Calculated properties

With hybrid DFT (HSE06), we obtain for rhombohedral Co₅Te₆ in R-3, No. 148 (remark: doubtful: a missing or small moment may come from starting with too little spin, or none) an enthalpy of formation of -0.02 eV/atom.